Task: estimate the transition-state theory with Eckart tunneling on PBE0-D3(BJ)//ωB97X-D3(BJ) result for the gas-phase protolysis Al(CH3CH(CH3)O)(CH3)2 + HBr → Al(CH3CH(CH3)O)(CH3)Br + CH4 (remark: the same calculation in ωB97M-V missed its lab check on rates).
Answer: common logarithm of the high-pressure limiting rate coefficient in cm³ molecule⁻¹ s⁻¹ at 100 °C -13.4, common logarithm of the high-pressure limiting rate coefficient in cm³ molecule⁻¹ s⁻¹ at 200 °C -13.4, common logarithm of the high-pressure limiting rate coefficient in cm³ molecule⁻¹ s⁻¹ at 300 °C -13.5 and common logarithm of the high-pressure limiting rate coefficient in cm³ molecule⁻¹ s⁻¹ at 400 °C -13.4

Q: What does transition-state theory with Eckart tunneling on ωB97M-V//ωB97X-D3(BJ) give for the homogeneous gas-phase protolytic reaction between B(CH3)(OH)2 and H2O producing B(OH)3 and CH4 (remark: this method missed its lab check on rates)?
A: The common logarithm of the high-pressure limiting rate coefficient in cm³ molecule⁻¹ s⁻¹ at 100 °C is -34.0, the common logarithm of the high-pressure limiting rate coefficient in cm³ molecule⁻¹ s⁻¹ at 200 °C is -29.8, the common logarithm of the high-pressure limiting rate coefficient in cm³ molecule⁻¹ s⁻¹ at 300 °C is -26.9 and the common logarithm of the high-pressure limiting rate coefficient in cm³ molecule⁻¹ s⁻¹ at 400 °C is -24.8.